Simulation summary

Within GFN1-xTB (tight binding), Nb$_2$Mo$_2$S$_3$Se$_5$ (Cm) is found to have a density of states within about 0.4 eV of the Fermi level of 0.686 states/eV per atom.
The (11-20) surface of InGaF6 (R-3) (7.8 Å film) was studied in DFT-LDA (remark: doubtful: it includes the strain energy of another functional's geometry), where its surface energy equals 0.9 J/m².
Within PET-OMAD-S (machine-learned potential), a neutral H interstitial in GaB4P5 (R3m) (30-atom cell, from the pure elements) is found to have a formation energy of 1.2 eV.
P substituting for O (4-fold site) in YAlO3 (Pnma) (4.17% P) was studied in DFT (PBEsol), where its computed widest gap near the Fermi level equals 3.340 eV and its computed gap between filled and empty levels equals 0.577 eV.
Within HSE06 hybrid DFT, W5MoAl2 (P-4m2) is found to have a density of states within about 0.4 eV of the Fermi level of 0.331 states/eV per atom, a shear modulus (Hill average) of 156.2 GPa, a Young's modulus (Hill average) of 393.0 GPa, an elastic constant C11 of 548.8 GPa, an elastic constant C12 of 127.7 GPa and an elastic constant C13 of 138.7 GPa.
B20 NiSi (P2$_1$3) was studied in HSE06 hybrid DFT, where its density of states within about 0.4 eV of the Fermi level equals 0.250 states/eV per atom.
Within HISS+SOC, Cu$_2$InAlTe$_4$ (I$\bar{4}$) is found to have a computed smallest direct gap of 1.667 eV.
Within DFT-LDA, MgHgTeSe (Pm) (remark: doubtful: it includes the strain energy of another functional's geometry) is found to have a formation energy of -0.6 eV per atom.
LaPdNiSb2 (P4/nmm) was studied in HISS, where its density of states within about 0.4 eV of the Fermi level equals 0.314 states/eV per atom.
Within r2SCAN meta-GGA, a (11$\bar{2}$0)-oriented surface of Ag$_5$Al$_3$ (R3m) (film thickness 4.4 Å) (remark: doubtful: the cells may differ in a second way, such as a distortion that only some of them made, so their differences needn't come from the stated change) is found to have a work function of 4.4 eV.
ZrVSe$_4$ (P2/m) was studied in r2SCAN meta-GGA, where its density of states within about 0.4 eV of the Fermi level equals 0.433 states/eV per atom, its spin polarisation near the Fermi level equals 70.04 % and its largest spin moment on one atom equals 1.455 μB.
A (110)-oriented surface of Pd$_4$Au$_4$Bi (I4/mmm) (film thickness 12.3 Å) was studied in HSE06 hybrid DFT, where its density of states within about 0.2 eV of the Fermi level equals 0.289 states/eV per atom.
Mo$_3$RuGe$_4$ (R3) was studied in DFT (PBEsol), where its density of states within about 0.4 eV of the Fermi level equals 0.739 states/eV per atom and its energy of mixing from RuGe and MoGe in the P213 structure equals 17.75 meV/atom.
Within r2SCAN meta-GGA, the (101) surface of BaRh2Ge2 (I4/mmm) (11.8 Å film) is found to have a surface energy of 1.3 J/m².
A thin film exposing the (110) face of TaPt$_5$ (around 14 Å thick, {311} surface in the parent cubic setting, substitutional Ni on the outermost Pt sites) was studied in DFT (PBEsol), where its computed band gap equals 0.0 eV.
Within HSE06 hybrid DFT, Li$_6$Ac$_2$As$_3$P (Cm) is found to have a computed band gap of 1.1 eV.
Within r2SCAN meta-GGA, a (10$\bar{1}$0)-oriented surface of Fe$_6$Co$_5$Ni (P$\bar{3}$m1) (film thickness 6.9 Å) (remark: doubtful: the result may have an error that comes from the set-up or the analysis) is found to have a largest spin moment on one atom of 3.272 μB.
Within HSE06 hybrid DFT, a (100)-oriented surface of PdPtGe (I$\bar{4}$m2) (film thickness 9.9 Å) is found to have a work function of 5.0 eV.
Within HSE06 hybrid DFT, a (110)-oriented surface of Ni$_4$Cu (I4/m) (film thickness 3.9 Å) (remark: doubtful: the cells may be in different spin or electronic states, so their differences needn't come from the stated change) is found to have a net magnetic moment of 0.8 μB per atom.
Within r2SCAN meta-GGA, a thin film exposing the (110) face of HfZrCSi (approximately 12 Å thick, indexed in the unit cell of the ordered structure) is found to have a work function of 4.7 eV.
Within r²SCAN+SOC, a nanosheet of ZrReS$_4$ is found to have a work function of 5.8 eV.
A neutral oxygen interstitial defect in Ti$_6$IrGe$_2$ (P$\bar{6}$2m) (cell size N$_{atoms}$ = 27) was studied in r2SCAN meta-GGA, where its largest shift of a host atom equals 0.265 Å.
Within r²SCAN+rVV10, a (001)-oriented surface of Hf$_2$CoNi$_6$ (C2/m) (film thickness 11.9 Å) (remark: doubtful: it includes the strain energy of another functional's geometry) is found to have a surface energy of 2.7 J/m².
Gallium on the indium site in Sr$_2$Pt$_4$Zn$_3$In (P$\bar{4}$m2) (1 in every 4 substituted) was studied in r2SCAN meta-GGA, where its density of states within about 0.4 eV of the Fermi level equals 0.339 states/eV per atom.
A (11$\bar{2}$0)-oriented surface of MgPb$_2$S$_2$Se (P3m1) (film thickness 10.1 Å) was studied in PET-OMat-S (machine-learned potential), where its surface energy equals 0.4 J/m².
B substituting for C in NaCN4H3O (Pmma) (1 in 4) was studied in rev-vdW-DF2, where its substitution energy equals 1.2 eV.
A nanosheet of WSnS$_4$ (Pmmn) (thickness of 4 layers) was studied in r²SCAN+rVV10+SOC, where its cleavage energy equals 0.4 J/m².
Within DFT (PBEsol), silicon on the germanium site in BaMg$_2$Zn$_2$Ge$_2$ (R$\bar{3}$m) (1 in every 8 substituted) is found to have a substitution energy of 0.3 eV.
ScHf3C2S2 (P3m1) was studied in MACE-MPA-0 (machine-learned potential), where its bulk modulus equals 162 GPa.
Within HSE06 hybrid DFT, a (11$\bar{2}$0)-oriented surface of RhCu$_2$Al$_3$ (P$\bar{3}$m1) (film thickness 8.4 Å) is found to have a computed band gap of 0.0 eV.
Within DFT (PBEsol), a (110)-oriented surface of Rb$_3$TaSe$_2$Po$_2$ (Fmm2) (film thickness 21.2 Å) is found to have an electron affinity of 3.3 eV.
Within r2SCAN meta-GGA, a neutral indium vacancy defect (4-fold site) in a sheet of Zn$_2$In$_2$S$_5$ (cell size N$_{atoms}$ = 36) (remark: doubtful) is found to have a work function of 6.9 eV.